Calculations on lanthanum magnesium copper germanide (LaMg₂Cu₂Ge₂) (R-3m) with DFT (r2SCAN) yield a nearest-neighbour Cu–Ge distance of 2.48 Å, a nearest-neighbour Mg–Cu distance of 2.71 Å and a nearest-neighbour La–Ge distance of 3.20 Å. With DFT (r2SCAN), we obtain for the 121Sb Mössbauer spectrum of NaSb(CO3)(SO4) (P21) a chemical isomer shift of antimony with respect to InSb of -6.68 mm/s, a nuclear quadrupole coupling constant of antimony of 17.88 mm/s, an electric field gradient V_zz at Sb of -40.8 ×10²¹ V/m² and a (V_xx − V_yy)/V_zz at the Sb site of 0.36. With DFT (r2SCAN), we obtain for Ta5W4Ru (P4/mmm) a CIELAB lightness of 79, an a* coordinate in CIELAB color space of 2, a color parameter b* of 3 and a chroma (C*_ab) of 3. Calculations on intermetallic Ba₄IrGa₃ (Pmm2) with DFT (r2SCAN) yield a volume per atom of 33.4 Å3/atom. With DFT (r2SCAN), we obtain for intermetallic Ca₄Zn₂Ga (R-3m) a bulk modulus K of 29 GPa. Calculations on iron plutonium fluoride (FePuF₅) (C2/c) with hybrid DFT (HSE06) yield a max abs(m) in Pu atomic spheres of 4.37 μ_B and a max abs(m) in Fe atomic spheres of 3.44 μ_B. Calculations on C₁₁H₈Br₃O₇Re (P-1) with r²SCAN+rVV10 shifted to the HSE06 gap yield a long-wavelength refractive index of 2.01, a high-frequency dielectric constant of 4.03, a RI at 589 nm of 2.18, a birefringence in the long-wavelength limit of 0.450, a birefringence at a wavelength of 589 nm of 0.683 and a photon energy hν at the 1 per micron onset of direct absorption of 2.68 eV. Calculations on iron titanium oxide (Fe₃TiO₆) (P1) with DFT (r2SCAN) yield a Curie temperature of 565 K, a mean-field estimate of the ordering temperature of 830 K, a Weiss temperature of -398 K, a total magnon bandwidth W_mag of 132 meV, a spin-wave exchange stiffness D of 514 meV Å² and an exchange stiffness A of 8.0 pJ/m.